Calculated properties

Calculations on interstitial H in AgAlSiSe4 (I-4) (in the growth that favours it most) with r2SCAN+rVV10 with HSE06 band edges yield a defect formation energy of the +1 charge state for EF at the valence band edge of 0.47 eV, a defect formation energy of the 0 charge state for EF at the valence band edge of 2.59 eV, a defect formation energy of the -1 charge state for EF at the valence band edge of 3.42 eV, a defect formation energy of the -2 charge state for EF at the valence band edge of 6.85 eV and a defect formation energy of the -3 charge state for EF at the valence band edge of 10.28 eV. Calculations on the S-N pair (S_O–N_i) in m-hafnium oxide with hybrid DFT (HSE06) (remark: S_O–N_i(+8) may not be converged; S_O–N_i(+6) may not be converged; S_O–N_i can rearrange into a lower defect; a level of S_O–N_i may be missing) yield a (8+/6+) level relative to the valence band maximum of 0.57 eV and a (8+/6+) level's depth below the conduction band minimum of 5.11 eV. Calculations on Mg on Ti's site next to Y on Ti's site in anatase TiO2 (I41/amd) with hybrid DFT (HSE06) (remark: the host may rearrange around Mg_Ti–Y_Ti(+1); a lower state of Mg_Ti–Y_Ti(+1) may be missing; the host may rearrange around Mg_Ti(+2); the host may rearrange around Y_Ti(+1)) yield a binding energy for Fermi level at the host's own trapped hole's level (positive means attraction) of 0.58 eV. With r2SCAN+rVV10, we obtain for the (010) facet of Tl3SbS4 (P-1, No. 2) (terminated by Tl over S, from the bulk band edges) an electron affinity (EA) of 3.42 eV. Calculations on a self-trapped electron polaron in Se2S (C2, No. 5) with r2SCAN+rVV10 yield a trapping energy E_trap of 0.06 eV, a level position below the CBM of 0.71 eV and a distortion energy E_dist of 0.65 eV. Calculations on the La self-interstitial (La_i) in La3Cu3Bi4 (I-43d, No. 220) with r2SCAN+rVV10 with HSE06 band edges (remark: further charges may be stable) yield a no. of unpaired e⁻ (charge +4) of 1. Calculations on the (110) facet of C20H26CoF8N4O10 (P-1, No. 2) (terminated by half a layer of H over F (out of OFH), O (out of COH), H (out of H2N), F (out of FH2), COH (out of C2OH), O, CoC2, O, C2O (out of C2OH) and FH2, from the bulk band edges) with r2SCAN+rVV10 yield an ionization potential (IP) of 4.72 eV. With DFT (r2SCAN), we obtain for a dilute In impurity in delta-tantalum nitride (Fm-3m, No. 225) (remark: it replaces Ta; with a chemical potential of -0.6 eV for the replaced atom) a solution energy relative to the elemental solute of 1.62 eV. Calculations on terbium monobromide (R-3m, No. 166) with r2SCAN+rVV10 yield a monolayer thickness between outermost atomic centers of 6.56 Å, a monolayer strain on release from the crystal of 0.0 %, a bulk layer spacing d of 9.73 Å and a distance of closest approach between atoms of different layers of 3.86 Å. Calculations on the (010) facet of PdAu4In2 (Cmmm, No. 65) (terminated by 4 Au over PdIn2 and, on the other side, terminated by PdIn2 over 4 Au) with DFT (r2SCAN) yield a mean surface excess energy per unit area of 0.88 J m-2 and a mean tensile surface stress averaged over in-plane directions of 0.8 N/m. With r2SCAN+rVV10 with HSE06 band edges, we obtain for interstitial H in BaSr2As2 (P-3m1) a (+/-) level relative to the valence band maximum of 1.01 eV and a (+/-) level's depth below the conduction band minimum of 1.01 eV. With DFT (r2SCAN), we obtain for the (102) surface of Y2BiO5 (P21/c) (ending in half a plane of Y over YBi) a work function of 3.33 eV. Calculations on a substitutional Li impurity at the Mg site (Li_Mg) in BaMgO2 (Cmcm, No. 63) with r2SCAN with HSE06 band edges (remark: further charges may be stable) yield a no. of unpaired e⁻ (charge 0) of 1 and a no. of unpaired e⁻ (charge -1) of 0.00. With r2SCAN with HSE06 band edges, we obtain for an interstitial Li atom (Li_i) in B-niobium pentoxide (C2/c, No. 15) (in the growth that favours it most) (remark: further charges may be stable) a defect formation energy E^f for a mid-gap Fermi level of -1.20 eV. With r2SCAN+rVV10 with HSE06 band edges, we obtain for a vacant Pb site (Va_Pb) in rock-salt lead selenide (Fm-3m, No. 225) (in the growth that favours it most) a defect formation energy E^f for a mid-gap Fermi level of -0.10 eV. Calculations on B on Si's site next to interstitial Cu in α-quartz SiO2 (P3221) with hybrid DFT (HSE06) (remark: the host may rearrange around B_Si–Cu_i(-2)) yield a metastable (-/2-) level relative to the valence band maximum of 6.09 eV and a metastable (-/2-) level's depth below the conduction band minimum of 1.69 eV. Calculations on a neutral vacant Mg site (Va_Mg) in ordered MgTe0.25Se0.75 (R3m, No. 160) (site 3a at 0 0 0, Mg-rich) with r2SCAN+rVV10 yield an energy of formation of 3.84 eV. With r2SCAN with HSE06 band edges, we obtain for a substitutional Se impurity at the P site (Se_P) in IrSbP (P2_1/c, No. 14) (remark: further charges may be stable) a (+/-) level relative to the valence band maximum of 0.99 eV and a (+/-) level's depth below the conduction band minimum of 0.46 eV. With r2SCAN+rVV10, we obtain for a random alloy of Sr2.238Ca0.762SnO (Pm-3m) a V/N of 25.7 Å³ per atom. Calculations on the (103) surface of C9H7BrCuN3O2 (P-1) (ending in 2 H (out of C3H2) over O (out of O2NH), C2NHBr (out of C3N2HBr), half a plane of C, CN (out of C3N2HBr), ONH (out of O2NH), 3 C (out of C3H2) and CuH) with r2SCAN+rVV10 yield a calculated band gap at the surface of 0.98 eV. With hybrid DFT (HSE06), we obtain for the C-F pair (C_i–F_i) in 4H-silicon carbide (remark: the host may rearrange around C_i–F_i(0)) a binding energy for neutral defects (positive means attraction) of 3.11 eV. Calculations on the (100) surface of BaCa2(CO3)2F2 (Cmcm) (ending in half a plane of BaF2 over CaO, from the bulk band edges) with DFT (r2SCAN) yield an ionization potential (IP) of 5.78 eV. Calculations on a Te-on-Cd antisite defect (Te_Cd) in ordered Hg0.25Cd0.75Te (P-4m2, No. 115) (site 2f at 0.5 0.5 0.25, in the growth that favours it most) with r2SCAN+rVV10 with HSE06 band edges (remark: further charges may be stable) yield a defect formation energy E^f for a mid-gap Fermi level of 1.17 eV. With DFT (r2SCAN), we obtain for the (011) facet of Fe7Co (Immm, No. 71) (terminated by half a layer of Fe over Fe, Fe, Fe, Fe, Fe and Co) a work function of 4.38 eV.